## Ga₅BAs₆ in Cm, neutral Ga vacancy (site 4 of 5), 72-atom host supercell, chemical potentials taken from the elemental phases
AM05 results
remark: doubtful: it includes the strain energy of another functional's geometry
E_form: 2.53 eV

## K2S2O5 in P21/m, (010) surface, 9.2 Å film
DFT-HSE06 results
E_vac − E_CBM: 1.94 eV

## MnAsSe in P21/c, (001) surface, 5.3 Å film
HISS results
maximum spin magnetic moment on a single atom: 4.024 μB

## Hf₆N₅ in C2/m
DFT-r2SCAN results
cell parameter a: 5.550 Å
length of lattice vector b: 9.580 Å
lattice constant c: 5.541 Å

## cubic calcium metasilicate perovskite in Pm3̄m, Pb substitutional on Si, 1 out of 8
DFT-PBEsol results
calculated largest Eg near the Fermi energy: 2.281 eV
calculated electronic gap between occupied and empty levels: 2.281 eV

## CaSn₂Br₆ in C2/m
DFT-HSE06 results
calculated band gap: 3.09 eV

## LiBa₃Nb₂O₉ in P3̄m1
DFT-r2SCAN results
cell parameter a: 5.815 Å
lattice constant c: 7.185 Å

## InTe in Fm-3m, Sn substituting for In, 1 in 16
MS-B86bl results
remark: doubtful: it includes the strain energy of another functional's geometry
substitutional energy: 0.15 eV

## Y₂CoZn in P4/mmm
DFT-PBEsol results
electronic DOS in a window of about ±0.4 eV centered on the Fermi energy: 0.751 states/eV per atom
spin polarization near the Fermi level: -6.17 %
maximum spin magnetic moment on a single atom: 0.684 μB

## La₂Ni₂Sn in P2/m
DFT-r2SCAN results
electronic DOS in a window of about ±0.4 eV centered on the Fermi energy: 0.734 states/eV per atom

## In2GaBP4 in Pm, neutral P vacancy (site 1 of 4), 32-atom cell
DFT-PBEsol results
calculated electronic gap between occupied and empty levels: 0.000 eV

## LaPtNi₄ in Cmmm
DFT-HSE06 results
remark: doubtful
V/N: 15.7 Å^3/atom

## (001) Rh₅In₆ surface in Immm, 13.6-Å-thick slab
HSEsol results
work function: 4.57 eV

## ordered Ta₀.₅Nb₀.₅WCo₄ in P3m1, neutral Co vacancy (site 1 of 4), 36 atoms per supercell
DFT-PBEsol results
electronic DOS in a window of about ±0.4 eV centered on the Fermi energy: 1.453 states/eV per atom
spin polarization near the Fermi level: -4.89 %
cell spin magnetic moment: 3.509 μB
maximum spin magnetic moment on a single atom: 0.744 μB

## Rh₂AlGaGe in Cm
DFT-r2SCAN results
D_calc: 8.098 g/cm³
mean NN distance: 2.507 Å
mean interatomic distance between gallium and its 11 nearest neighbouring atoms: 2.787 Å
mean interatomic distance between aluminum and its 11 nearest neighbouring atoms: 2.769 Å

## WPdNi₆ in P4/mmm, Pt substitutional on Pd, 1 out of 4
DFT-PBEsol results
electronic DOS in a window of about ±0.4 eV centered on the Fermi energy: 1.071 states/eV per atom